Calculations on a neutral La vacancy in LaGaSe2 [Pmc21] (32-atom cell, from the pure elements) with vdW-DF-cx (remark: doubtful: it includes the strain energy of another functional's geometry) yield a formation energy E_f of 6.1 eV.
Calculations on the (111) surface of Mn3Pt [Pm-3m] (8.3 Å film) with PBEsol (remark: doubtful) yield an average nearest-neighbor distance of 2.417 angstrom, a slab thickness d between the centres of the outermost atoms of 6.383 angstrom and a minimum distance between any two atoms of 2.377 angstrom.
With r2SCAN+rVV10, we obtain for the V_Fe^{0} defect (14-fold site) in A15 elemental iron (pure-element reservoirs, 32-atom supercell) a formation energy E_f of 2.0 eV.
With HSE06, we obtain for the Re_Zr defect in CdI2-type zirconium(IV) telluride (1 out of 9) (remark: doubtful) a total magnetization of the cell of 2.596 Bohr magnetons.
Calculations on monoclinic Ga2AlP3 [Cm, no. 8] with HSE06 yield a theoretical widest DOS gap near the Fermi level E_F of 2.268 eV and a theoretical E_gap (HOMO-LUMO) of 2.268 eV.
With LDA, we obtain for a (100)-oriented surface of tetragonal VCuAl [P4/nmm, no. 129] (7.6 Å slab) a D(E) averaged from about 0.2 eV below to about 0.2 eV above E_F of 0.676 states/eV per atom.
With HSE06, we obtain for the (001) surface of TiMnO4 [P2/c] (7.3 Å film) (remark: not the ground state) a VBM depth below vacuum of 7.9 eV.
With r2SCAN, we obtain for the V_Mg^{0} defect (site 1 of 5) in tetragonal Mg14GaSn [P4/mmm, no. 123] (supercell size: 32 atoms) a D(E) averaged from about 0.4 eV below to about 0.4 eV above E_F of 0.366 states/eV per atom.